DFT results

According to CHGNet 0.3.0 (machine-learned potential), Ti3CN2 in P-3m1 (+0.5% biaxial strain in the (0001) plane) has a total energy per atom referenced to zero strain of 0.546 meV atom⁻¹ and a mean biaxial stress (tension positive) of 1.794 GPa.

According to DFT-PBEsol, Al2GaAs2P in P3m1 has a single-crystal elastic constant C33 of 149.1 GPa, a single-crystal elastic constant C44 of 37.74 GPa, a polycrystalline Poisson's ratio ν (Hill average) of 0.263, a hardness (Vickers, empirical estimate) of 6.470 GPa, a polycrystalline longitudinal sound velocity of 5.889 km s⁻¹ and a polycrystalline transverse sound velocity of 3.341 km s⁻¹.

At the PBE+D3(BJ) level, WMoS4 in Pm shows a lattice parameter along the a axis of 5.466 Å, a b lattice parameter of 3.155 Å, a c-axis length of 6.280 Å, a mass density of 6.537 g/cm^3, an average nearest-neighbor distance ⟨dNN⟩ of 2.402 Å and an interaxial angle β in the conventional cell of 106.9 °.

At the DFT-r2SCAN level, Co3Pd in P-6m2 shows a magnetic moment per atom of 1.46 μB per atom.

According to r²SCAN+rVV10, PbGaTa6 in Pm-3 has a theoretical band gap of 0.00 eV.

At the MACE-MPA-0 (machine-learned potential) level, NbP4 in P4/mmm shows a cell volume per atom of 16.5 Å³ per atom.

At the DFT-PBE level, ordered Ti0.5Zr0.5N in P-6m2 shows a formation energy per atom of -1.62 eV atom⁻¹.

At the DFT-PBEsol level, Ba2FeTaO6 in P4/mmm (-4.5% uniaxial strain along [110]) (remark: not the ground state) shows a magnetic moment per atom of 0.38 μB per atom.